| Formula | Symmetry | System | Functional | Remark | Result |
|---|---|---|---|---|---|
| clean Al(111) | - | surface Al atom (bonded to 8 Al, and to F of the adsorbate; 0.1 Å above the adsorbate-free surface's top heavy atom) beside the adsorbed product of the step WF5* → WF4* + F* (earlier: WF6 dissociates at its bond to F), coverage 0.91 × 10¹⁴ cm⁻² | r²SCAN on r²SCAN+rVV10 geometries | not fully relaxed in its magnetic state; may be in another magnetic state; the product may have lower forms | Bader atomic charge q(Al) in the electronic ground state 0.65 e; Bader charge on core-ionised Al, counting the hole's positive charge -0.76 e |
| an As dangling bond (backed by one As, one Ga and one In) with added NH2 near the interface of Al2O3 on As-terminated In0.5Ga0.5As(001) | - | 1.3 Å into the In0.5Ga0.5As from interface 2, the lower As-terminated (001) face of In0.5Ga0.5As against Al2O3 | HSE06 | one site in one model; shallow levels aren't counted; a lower structure may be missing; the passivant also bonds to other atoms; its depth differs with its charge | equilibrium defect charge state across the full band gap of In0.5Ga0.5As 0.00 e |
| ZnSe | - | Se interstitial, charge 0, atom: Zn with 4 Se at 2.42 to 2.49 Å, 2.5 Å from the defect | PBEsol ΔSCF on r²SCAN geometries | such values missed their lab check, which had only other elements | Zn 2p core-level shift relative to the perfect crystal -0.11 eV |
| the aqueous cleavage of the Si-O bond of Si(CH2CH2CF3)(OH)2-OSiH3 (a cluster model of a low-k film or a silane's monolayer) by HF | - | 3 further explicit waters, etchant at 1 mol/L, associative path | r²SCAN-D4/SMD//B3LYP-D4 | this method missed its lab check | free energy of activation ΔG_act (25 °C, max. rise from reactants or any prior minimum) 56.7 kJ/mol; log10 of the reaction rate per bond in 1/s from the Eyring equation at 25 °C with 1 M etchant 2.9 |
| ZrSi2 | No. 63 | vacancy-mediated migration of K, substitutional on the Si site, bound to V_Si, lattice parameters c < a < b | PBEsol on r²SCAN geometries | not checked against measurements; activation energies built on it missed their lab check | activation energy for migration in the [100] direction 1.82 eV; upper-bound migration barrier for diffusion in the (010) plane 1.87 eV; upper bound on the 3D migration barrier 3.07 eV; energy of the highest solute–vacancy exchange transition state above the lowest-energy solute–vacancy pair 1.82 eV |
| isolated slab with 6 metal-atom layers built from bulk P21/c ZrO2 in the (-111) orientation | - | no surface passivation, Nd incorporated mid-film on Zr sites, 2 per 44 Å² cell along with 1 oxygen vacancy | PBEsol on r²SCAN+rVV10 geometries | not checked against measurements | ΔE_sol for host + hexagonal Nd2O3 → Nd-doped host + monoclinic ZrO2 0.697 eV per Nd; absolute change in vacuum-level offset upon doping 0.25 eV |
| amorphous gallium-zinc oxide (1:1 Ga:Zn) | - | O atom (neighbours Ga at 1.87 Å (which has 4 O), Zn at 1.99 Å (4 O), Zn at 2.04 Å (4 O), Zn at 2.08 Å (4 O)), quenched sample no. 8, free of defects, convolved with a 1 eV broadening function, energies calibrated on the observed peak of ZnO | r²SCAN with half a core hole | such values missed their lab check; a learned potential made the glass | oxygen K-edge XAS onset (0.25 Mb cross-section threshold) 532.63 eV; intensity-weighted mean energy of the O K-edge absorption (528–548 eV) 538.95 eV; O K-edge XAS peak position (1st of 2 peaks) 536.0 eV; photon energy of O K-edge absorption peak 2 of 2 539.3 eV |
| amorphous In-Ga-Zn-O (In:Ga:Zn = 1:1:4) | - | O atom (bonded to 1 In, 1 Ga and 2 Zn; 3.04 Å from the defect) at interstitial H (charge +1; as a hydroxyl; nearest metals Zn at 2.3 Å, Ga at 2.4 Å, Zn at 2.5 Å, Ga at 2.6 Å and Zn at 3.1 Å) | HSE06 on r²SCAN geometries | such values missed their lab check; a learned potential made the glass; includes a lasting rearrangement of the glass | ¹⁷O quadrupole coupling constant (C_Q) 1.97 MHz |
| aqueous speciation reaction [TeF2(OH)2] + HF = [TeF3(OH)] + H2O | - | - | LC-ωPBE-D3(BJ)/SMD//B3LYP-D4 with no outer waters | not checked against measurements, and ωB97M-V/SMD's mean absolute error on binding constants is 9.3 log units | log10(Keq) at T = 25 °C 1.2 |
| the transition state for diffusion of P into the Pd(111) surface | - | 1.7 P atoms/nm², between its most stable site on the surface and that up to 2.15 Å deep | rev-vdW-DF2 | - | height of P relative to the top atomic plane of the clean surface 1.12 Å; P–Pd nearest-neighbour distance 2.12 Å; Bader charge of the phosphorus atom 0.45 e |
| amorphous HfOF2 | - | reaction Hf(C2H5)* + 3 F* → Hf vacancy + HfF3(C2H5)(g) at a top Hf atom (originally bonded to 6 F), 1.39 nm² cell | RPBE//r²SCAN+rVV10 | not checked against measurements; a state may be metastable; one site of one small amorphous model | etch product desorption energy 0.54 eV |
| amorphous InGaZnO4 bearing 6.9 OH groups per square nanometer | - | N atom (in C8H19N2Ta; bonded to C and Ta) of the adsorbed product of the step O-H* + O-Ta(NtBu)(NEt2)2* → (O)2Ta(NtBu)(NEt2)* + HNEt2 (earlier: Ta(NtBu)(NEt2)3 binds at O-H and loses NEt2 as HNEt2), coverage 0.86 × 10¹⁴ cm⁻² | r²SCAN ΔSCF on r²SCAN+rVV10 geometries | its lab check passed, but had no case like this; one small patch, and a learned potential made the glass; the surface is metastable, as it has a lower form; the product may have lower forms | N 1s binding energy (referenced to the vacuum level of the adsorbate-free surface, calibrated to one measured line) 400.79 eV |